Simulation summary

An O atom (bonded to 3 In and 1 Zn; 2.76 Å from the defect) at an O vacancy (charge 0; the missing O was bonded to 3 In; nearest metals In at 1.8 Å, In at 2.3 Å, In at 2.3 Å, Ga at 3.6 Å and Zn at 3.6 Å) in reduced-density amorphous InGaZnO4 (ρ = 5.53 g cm⁻³) was studied in r2SCAN meta-GGA (remark: such values missed their lab check; a learned potential made the glass), where its ¹⁷O NMR quadrupolar coupling parameter C_Q equals 3.23 MHz and its ηQ equals 0.45.